We ran BSE on r²SCAN on tetragonal GeMg2P4Sn (No. 82) and found that its P K-edge linear dichroism is 0.05 Mb and its E_CBM − E_peak for the first P K-edge XANES peak (BSE) is 0.7 eV.

When monoclinic Cs2O7P2Sr (No. 15) is calculated with BSE on r²SCAN, the P K-edge linear dichroism is 1.06 Mb and the E_CBM − E_peak for the first P K-edge XANES peak (BSE) is 1.1 eV.